Computed values

Calculations on In7GaAl2P8Sb2 (space group Pm) with r²SCAN yield a ΔH_f of -0.35 eV atom⁻¹. Calculations on Hf4Ni4Bi3Sb (space group Fmm2) with HSE06+D3(BJ) (remark: doubtful: it includes the strain energy of another functional's geometry) yield a ΔH_f of -0.41 eV atom⁻¹. Calculations on In4PbGe3Te4 (space group Pm) with HSE06+D3(BJ) (remark: doubtful: it includes the strain energy of another functional's geometry) yield a ΔH_f of -0.17 eV atom⁻¹. Calculations on Zn2Ge2P3As (space group C2) with SevenNet-l3i5+D3(BJ) (machine-learned potential) yield a ΔH_f of -0.18 eV atom⁻¹. With rev-vdW-DF2, we obtain for a sheet of TaSn2SSe5 (space group Cm) (1 layer) (remark: doubtful: it includes the strain energy of another functional's geometry) a ΔH_f of -0.39 eV atom⁻¹. With r²SCAN+D3(BJ)-ATM, we obtain for LaVO4 (lanthanum vanadate) (space group I41/a) a ΔH_f of -3.29 eV atom⁻¹. Calculations on Zr4Cu4Si3GeAs4 (space group I-42m) with HSE06 (remark: doubtful: it includes the strain energy of another functional's geometry) yield a ΔH_f of -0.73 eV atom⁻¹. With PBEsol, we obtain for Cs2WOCl5 (space group I4mm) a ΔH_f of -1.67 eV atom⁻¹. With r²SCAN+SOC, we obtain for Ag3PTe4 (space group Pmn21) (remark: doubtful: it includes the strain energy of another functional's geometry) a ΔH_f of 0.00 eV atom⁻¹. Calculations on MgIn3Sn2 (space group Cmmm) with PBEsol yield a ΔH_f of -0.04 eV atom⁻¹. With SG4, we obtain for Pb2GeBr6 (space group P-31m) (remark: doubtful: it includes the strain energy of another functional's geometry) a ΔH_f of -0.83 eV atom⁻¹. With PET-OMat-S (machine-learned potential), we obtain for Pb4Sn4Se2Te3S3 (space group Pm) a ΔH_f of -0.41 eV atom⁻¹. Calculations on Cd2HgS2Te (space group I-4m2) with r²SCAN+D4 yield a ΔH_f of -0.52 eV atom⁻¹. Calculations on InGa2Te4 (space group I-42m) with HSE06 (remark: doubtful: it includes the strain energy of another functional's geometry) yield a ΔH_f of -0.33 eV atom⁻¹. Calculations on PtIn5 (space group I4/mcm) with PBEsol yield a ΔH_f of -0.21 eV atom⁻¹. With PET-OMat-S (machine-learned potential), we obtain for Ta2W3Mo2 (space group C2/m) a ΔH_f of -0.10 eV atom⁻¹. Calculations on In2AlTe3 (space group C2/m) with r²SCAN+D4 (remark: doubtful: it includes the strain energy of another functional's geometry) yield a ΔH_f of -0.45 eV atom⁻¹. Calculations on Hf6GaSb2 (space group P-62m) with r²SCAN-L (remark: doubtful: it includes the strain energy of another functional's geometry) yield a ΔH_f of -0.49 eV atom⁻¹. With PET-OMat-S (machine-learned potential), we obtain for CoPtGe4 (space group R-3m) a ΔH_f of -0.24 eV atom⁻¹. Calculations on BaSr3O8 (space group Pmm2) with SevenNet-0 (machine-learned potential) yield a ΔH_f of -1.86 eV atom⁻¹. Calculations on InAl5PAs5 (space group Cm) with PET-OMat-S (machine-learned potential) yield a ΔH_f of -0.45 eV atom⁻¹. With SCAN+rVV10, we obtain for Ti2Pt2GeSi (space group R3m) (remark: doubtful: it includes the strain energy of another functional's geometry) a ΔH_f of -1.20 eV atom⁻¹. Calculations on Mg4Rh2Ag3 (space group P-3m1) with PET-MAD-S 1.6 (machine-learned potential) yield a ΔH_f of -0.31 eV atom⁻¹. Calculations on Sr2Au3Al6 (space group P-62m) with PET-OMAD-S (machine-learned potential) yield a ΔH_f of -0.52 eV atom⁻¹. Calculations on HfTi3S8 (space group R-3m) with r²SCAN yield a ΔH_f of -1.57 eV atom⁻¹. Calculations on Ca2Pd2Ge (space group C2/c) with PBEsol yield a ΔH_f of -0.78 eV atom⁻¹. With r²SCAN, we obtain for ScAl5N6 (space group P31m) a ΔH_f of -1.65 eV atom⁻¹. With HSE06, we obtain for Sr4P2ClBr (space group P2/m) a ΔH_f of -1.76 eV atom⁻¹. Calculations on Ru2AlP (space group Cmcm) with r²SCAN+rVV10 yield a ΔH_f of -0.66 eV atom⁻¹. Calculations on InAu3 (space group Fm-3m) with PBEsol yield a ΔH_f of -0.10 eV atom⁻¹. Calculations on BaHfAs2 (space group P63/mmc) with PBEsol yield a ΔH_f of -1.09 eV atom⁻¹. With r²SCAN, we obtain for Ba4GeTeI2 (space group P2/m) a ΔH_f of -1.66 eV atom⁻¹.